Calculated properties

We ran PBEsol on Si: silicon with 1 Cu, 1 Si and 2 H added, in charge state +1, structure 79ee6f and found that its energy from the start is -0.59 eV.